DFT results

polar orthorhombic (Pca21) ZrO2 with Sm on 12.5% of the cation sites and compensating vacancies on 3.12% of the O sites, stress-free, one quasi-random Zr28Sm4O62 cell by r2SCAN+rVV10 (remark: a more distorted form of the stress-free polar phase is lower) → Z*(Sm), mean 4.10 e, Z*(Zr), mean 5.30 e, Z*(O), mean -2.66 e
tetragonal (P42/nmc) ZrO₂:Sm with Sm at a cation-site fraction of 18.8% and compensating V_O at an O-site fraction of 4.69%, unstressed, disorder represented by a single Zr₂₆Sm₆O₆₁ quasirandom cell by r2SCAN+rVV10 (remark: the tetragonal cell is distorted, and is tetragonal only on average; the cell is held, and may deform if free; nearer to cubic than to tetragonal) → Z*(Sm), mean 4.09 e, Z*(Zr), mean 5.37 e, Z*(O), mean -2.69 e